Simulation summary

Compound; Case; Method; Remark; Result
MeNH2 adsorbed on hydroxylated α-Al2O3(0001), with 15.3 bridging OH per nm²; intact molecule, surface coverage 0.73 nm^-2; r²SCAN+rVV10; -; "net Bader charge of the adsorbate 0.02 e; VL shift upon adsorption -0.15 eV"
Si–Ge bond scission in Si(GeH3)(OH)2-GeH3, a molecular model of SiGe, via acidic hydrolysis with H3O⁺ in water; 3 extra explicit H2O, [etchant] = 1 M, direct route, no adduct; ωB97M-V/SMD//B3LYP-D4; "this method missed its lab check; probably too high, as the hydronium must stay beside the bond"; "electronic energy of the reactant complex relative to the isolated reactants -41.3 kJ/mol; electronic energy of the first transition state relative to the separated reactants (Si-O forms, Si-Ge breaks and H transfer) 50.7 kJ/mol; electronic energy of the intermediate (bond cleaved, new group on the center) relative to the separated reactants 43.3 kJ/mol; ΔE_elec of transition state TS2 (2-fold H transfer) vs. separated reactants 51.2 kJ/mol; electronic energy of the post-reaction complex with respect to the separated reactants -119.2 kJ/mol"